- amorphous SiO2 with 4.1 OH per nm², band of the C-C stretch of CH3 bonded to C (mixed with the rock of CH3 bonded to C; one mode per cell) at the reacting site before the step O-H* + O-Ru(EtCp)* → (O)2Ru* + EtCpH (earlier: Ru(EtCp)(dmpd) binds at O-H and loses dmpd as Hdmpd; dmpd = 2,4-dimethylpentadienyl), 1.5 nm² cell: PBEsol (remark: one small patch, and a learned potential made the glass) mean length of the stretching bonds 1.522 Å